Simulation summary

ωB97M-V/SMD//B3LYP-D4 predicts that the Ge-Ge bond oxidation by aqueous H$_2$O$_2$ in wet etching of germanium (modeled as a GeH(GeH$_3$)$_2$-GeH$_3$ cluster) (oxidation in a single elementary step, 1 molar etchant, 3 more waters included explicitly) (remark: this method missed its lab check) has an electronic energy of the transition state relative to the separated reactants (2 Ge-O bonds form, Ge-Ge breaks and O-O breaks) of 120.0 kJ/mol.